Simulation summary

GeN2Sr6 (C2/m) by r²SCAN -> shortest distance between two atoms 2.529 Å
AuBiPdSn (11-20) surface (P3m1), thickness t = 8.6 Å by SCAN+rVV10 -> work function 4.59 eV